{"formula": "Ni5AgPtFe", "sg": "No. 123", "xc": "HSE06", "formation energy [eV per atom]": -0.1}
{"formula": "MoO3 (molybdic anhydride)", "sg": "No. 57", "xc": "PBEsol", "remark": "doubtful: two programs disagree under PBEsol", "formation energy [eV per atom]": -2.0, "experimental value": "MoO3 (Pnma): formation enthalpy = -746.1 kJ/mol, or -1.933 eV/atom (298 K)"}
{"formula": "Cs3SeO4H", "sg": "No. 215", "xc": "r2SCAN+D4", "formation energy [eV per atom]": -1.3}
{"formula": "Au4ZnGe2", "sg": "P4/mmm", "xc": "LDA", "remark": "doubtful: it includes the strain energy of another functional's geometry", "formation energy [eV per atom]": 0.0}
{"formula": "Al2Ag2TeS3", "sg": "No. 5", "xc": "r²SCAN", "formation energy [eV per atom]": -0.8}
{"formula": "Sn2BaS3", "sg": "No. 139", "xc": "HSE06", "formation energy [eV per atom]": -0.9}
{"formula": "CuMoTi2", "sg": "No. 225", "xc": "LDA", "formation energy [eV per atom]": -0.2}
{"formula": "Al4W2La", "sg": "No. 139", "xc": "OFR2", "formation energy [eV per atom]": -0.2}
{"formula": "TiLa2SrO6", "sg": "No. 148", "xc": "SevenNet-l3i5 (machine-learned potential)", "formation energy [eV per atom]": -3.2}
{"formula": "MgPb3S4", "sg": "No. 166", "xc": "PET-MAD-S 1.6 (machine-learned potential)", "formation energy [eV per atom]": -0.9}
{"formula": "GaZnAu2La", "sg": "No. 119", "xc": "TM", "formation energy [eV per atom]": -0.5}
{"formula": "Al3Au5CoZr3", "sg": "No. 44", "xc": "PBEsol", "formation energy [eV per atom]": -0.6}